Calculated properties

crystal  space group  system  theory  remark  dipolar ⁶³Cu hyperfine coupling A_dip (A∥ = A_iso + 2A_dip) [MHz]
cubic Y₂O₃  No. 206  Cu_Y, charge 0, spin 1, on the Y site with 6 O at a mean 2.28 Å, about S6 symmetry, nucleus: Cu with 6 O at 2.13 Å, part of the defect and with the most spin  r²SCAN on HSE06 geometries  transition-metal guests' couplings missed their lab check; the orbital term is left out, and may be large  -19.3
monoclinic HfO₂  -  (Si_Hf + Cuᵢ) complex, charge 0, spin 1/2, about C1 symmetry, nucleus: Cu with 5 O at 2.02 to 2.23 Å, 1 Si at 2.16 Å and 2 Hf at 2.71 to 2.81 Å, part of the defect and with the most spin  DD-PBE0 on HSE06 geometries  transition-metal guests' couplings missed their lab check; the orbital term is left out, and may be large  169